Simulation summary

compound	space group	functional	remark	energy of mixing from NaInP and NaInAs in the C2/m structure [meV/atom]
In2Na2AsP	P-1	r²SCAN+D3(BJ)	doubtful: it includes the strain energy of another functional's geometry	0.901